Calculated properties

Within DFT (r2SCAN), L10 NiPt [P4/mmm] is found to have a bulk modulus B of 234 GPa.
Within r2SCAN+rVV10, Hg2CdS3 [Cmc21] is found to have a bulk modulus B of 62 GPa.